DFT results

α-cristobalite SiO2(101) with a single-silanol density of 4.9 nm⁻², band of the Si-H stretch of SiH3 bonded to O (3 modes per cell) at the reacting site after the step O-H* + SiH3(NiPr2) → O-SiH3* + HNiPr2, computational cell 1.6 nm² in area; rev-vdW-DF2 (remark: the product may have lower forms); mean length of the stretching bonds 1.491 Å
Si(100)-(2×1), with one H on each dimer atom, band of the symmetric Al-C stretch of CH3 bonded to Al (mixed with the rock of CH3 bonded to Al; one mode per cell) at the reacting site after the step Si-H* + AlMe3 → Si-AlMe2* + CH4, 1.2 nm² cell; GGA-PBEsol (remark: the product may have lower forms); mean length of the stretching bonds 1.955 Å
β-Si3N4(0001) with surface densities of 6.0 nm⁻² for NH2 and 6.0 nm⁻² for NH, band of the antisymmetric N-H stretch of NH2 bonded to Si (one mode per cell) at the reacting site before the step N-HfCl3* + NH3 → N-HfCl2(NH2)* + HCl (earlier: HfCl4 binds at N-H and loses Cl as HCl), computational cell 1.5 nm² in area; rev-vdW-DF2; mean length of the stretching bonds 1.018 Å